Q: What does MACE-MPA-0 (machine-learned potential) give for a neutral O vacancy defect (next to 1 Cd and 3 Zn) in trigonal Cd1 Mg1 O4 Zn2 (#156) (vs. pure elements, 32 atoms/cell)?
A: The formation energy is 3.91 eV.

Q: What does PET-OMat-S (machine-learned potential) give for a neutral C vacancy defect (site 5 of 6) in trigonal C6 Si5 Ti1 (#156) (vs. pure elements, 48 atoms/cell)?
A: The formation energy is 3.03 eV.